Simulation summary

Q: What does r2SCAN meta-GGA give for tetragonal YbHf2H7 in I4mm?
A: The real part of the dielectric function at 633 nm is 0.35 and the ε″(633 nm) is 11.

Q: What does r2SCAN meta-GGA give for Mg2As in I4/mmm?
A: The real part of the dielectric function at 633 nm is 23 and the ε″(633 nm) is 12.

Q: What does r2SCAN meta-GGA give for orthorhombic Ti5RhGa6 in Immm?
A: The real part of the dielectric function at 633 nm is -1.0 and the ε″(633 nm) is 20.

Task: estimate the r2SCAN meta-GGA result for hexagonal HfAuGa in P-6m2.
Answer: real part of the dielectric function at 633 nm 14 and ε″(633 nm) 24

Task: estimate the r2SCAN meta-GGA result for TaNbO4 in P2/c.
Answer: real part of the dielectric function at 633 nm 2.6 and ε″(633 nm) 8.0

Task: estimate the r2SCAN meta-GGA result for rhombohedral Sc4Ru2PdSn in R-3m.
Answer: real part of the dielectric function at 633 nm 2.3 and ε″(633 nm) 11

Task: estimate the r2SCAN meta-GGA result for rhombohedral Sc2InSe in R3m.
Answer: real part of the dielectric function at 633 nm -1.2 and ε″(633 nm) 15

Q: What does r2SCAN meta-GGA give for tetragonal Zr4CoP in P4/mcc?
A: The real part of the dielectric function at 633 nm is -0.41 and the ε″(633 nm) is 21.

Q: What does r2SCAN meta-GGA give for tetragonal Sc4Ni3Al16 in P4/mmm?
A: The real part of the dielectric function at 633 nm is 5.8 and the ε″(633 nm) is 24.

Q: What does r2SCAN meta-GGA give for hexagonal YSc2B6 in P6/mmm?
A: The real part of the dielectric function at 633 nm is 7.2 and the ε″(633 nm) is 8.3.

Q: What does r2SCAN meta-GGA give for Y2Ru3IrGe4 in P-4m2?
A: The real part of the dielectric function at 633 nm is 6.2 and the ε″(633 nm) is 14.

Q: What does r2SCAN meta-GGA give for orthorhombic CoNi2Pt in Pmm2?
A: The real part of the dielectric function at 633 nm is -13 and the ε″(633 nm) is 27.

Q: What does r2SCAN meta-GGA give for orthorhombic ScHfRu in Amm2?
A: The real part of the dielectric function at 633 nm is 2.3 and the ε″(633 nm) is 23.

Q: What does r2SCAN meta-GGA give for orthorhombic Ca2Rh5Sn4 in Fmmm?
A: The real part of the dielectric function at 633 nm is -2.9 and the ε″(633 nm) is 13.

Task: estimate the r2SCAN meta-GGA result for orthorhombic Mo2RuAl in Immm.
Answer: real part of the dielectric function at 633 nm 14 and ε″(633 nm) 26

Q: What does r2SCAN+rVV10 give for La2AuAs in Cmcm?
A: The real part of the dielectric function at 633 nm is 4.3 and the ε″(633 nm) is 7.3.